Calculated properties

Q: What does rVV10 give for a two-dimensional (2D) nanosheet of SnPt3S2Se6 (space group Pm) (2 layers)?
A: The cleavage energy Ecl is 0.45 J/m2.

Task: estimate the r2SCAN+D3(BJ) result for a two-dimensional (2D) nanosheet of InGeTe3 (space group P-31m) (1 layer).
Answer: cleavage energy Ecl 0.29 J/m2

Q: What does r2SCAN+D3(BJ) give for a sheet of SbSe2 (space group C2/m) (4 layers)?
A: The cleavage energy Ecl is 0.42 J/m2.

Task: estimate the rev-vdW-DF2 result for a sheet of MnS2 (space group P63mc) (1 layer).
Answer: cleavage energy Ecl 0.35 J/m2

Q: What does r2SCAN+rVV10 give for a two-dimensional (2D) nanosheet of platinum(IV) selenide (PtSe2) (space group R-3m) (1 layer)?
A: The cleavage energy Ecl is 0.34 J/m2.

Task: estimate the rVV10 result for a two-dimensional (2D) nanosheet of tin sesquiselenide (Sn2Se3) (space group R-3m) (3 layers) (remark: doubtful).
Answer: cleavage energy Ecl 0.47 J/m2

Q: What does PET-OMAD-S+D3(BJ) (machine-learned potential) give for a two-dimensional (2D) nanosheet of ordered InSe0.75S0.25 (space group P2/m) (2 layers)?
A: The cleavage energy Ecl is 0.52 J/m2.

Task: estimate the r2SCAN+D4 result for a sheet of Sb2SSe2 (space group R-3m) (2 layers).
Answer: cleavage energy Ecl 0.26 J/m2